DFT results

- hexagonal Ba1 Mg1 O1 Po1 (space group P6₃mc): PBEsol cell volume per atom 27.7 Å^3/atom
- monoclinic Be1 S1 Se5 Zn5 (space group Pm), at 1.5 GPa: r²SCAN lowest optical phonon frequency at Γ (imaginary shown as negative) 50.53 cm-1, average high-frequency dielectric constant 6.097, polarization-averaged long-wavelength refractive index 2.469
- rhombohedral Nb1 Ta2 V3 (space group R3̄m): PBEsol C33 292.6 GPa, C44 56.82 GPa, orientationally averaged unscreened plasma frequency 3.542 eV, ħω_p,ab 3.293 eV, c-axis Drude plasma frequency 3.994 eV, directionally averaged resistivity–mean free path product 10.87 10⁻¹⁶ Ω m²
- TaAlC2 (space group P4/mmm): PBEsol Debye characteristic temperature from elastic data 662.3 K
- monoclinic O4 Sr3 V1 (space group P2/c): HISS effective mass of electrons 0.67 m_e
- orthorhombic Hg1 O6 Pd3 (space group Cmmm), on the lattice of Pd3ZnO6: LDA mean density of states in a window of roughly ±0.2 eV centred on EF 0.216 states/eV per atom
- TiCu2Al3 (space group P4/mmm): HISS theoretical band gap 0.00 eV
- Ti4NiPd (space group P4/mmm): PET-OMat-S (machine-learned potential) incompressibility 135 GPa
- trigonal S2 Se3 Te1 Zr3 (space group P3m1): r²SCAN+rVV10 formation enthalpy -1.58 eV atom⁻¹
- orthorhombic Al3 Ta1 Ti2 (space group Cmmm): HSE06 (remark: without LO-TO splitting) maximum zone-center phonon frequency (no LO-TO splitting) 329 cm-1
- monoclinic Nb1 Rh1 (space group P2/m): LDA (VWN) theoretical band gap 0.00 eV [experiment: Nb1 Rh1 (L1_0, P4/mmm): band gap = 0 eV (a metal, no gap)]
- rhombohedral Hf2 Ir1 Mn3 (space group R3̄m), -1% biaxial strain in the (11-20) plane: SevenNet-0 (machine-learned potential) (remark: not the ground state; doubtful: it relaxed to a cell whose proportions differ from the given one's by over 8%; without LO-TO splitting) maximum zone-center phonon frequency (no LO-TO splitting) 311 cm-1